Computed values

We ran r²SCAN on ZrGe3 (space group No. 63) and found that its formation energy from the elements is -0.37 eV atom⁻¹.
When Ba2AgTaO5 (space group No. 65) is calculated with r²SCAN, the formation energy from the elements is -2.69 eV atom⁻¹.